First-principles data

[DFT (r2SCAN)] Ir2NbGa in P4/mmm: nearest neighbours (Ir–Ga) = 2.61 Å, nearest neighbours (Ir–Nb) = 2.80 Å
[r2SCAN+rVV10] GdIrBr₆ in C2: nearest neighbours (Ir–Br) = 2.51 Å, nearest neighbours (Gd–Br) = 2.81 Å
[DFT (r2SCAN)] Eu₂NiRhIn₄ in Amm2: nearest neighbours (Ni–In) = 2.69 Å, nearest neighbours (Rh–In) = 2.78 Å, nearest neighbours (Eu–Rh) = 2.89 Å, nearest neighbours (Eu–Ni) = 2.90 Å
[DFT (r2SCAN)] Ga₂₇As₂₅N₂ in R3m: nearest neighbours (Ga–N) = 2.06 Å, nearest neighbours (Ga–As) = 2.42 Å